RuIrS4 (P2_1/c) / HSE06 (remark: doubtful: it includes the strain energy of another functional's geometry) / IrS2–RuS2 mixing energy (Pa-3 endmembers as reference): 25.82 meV per atom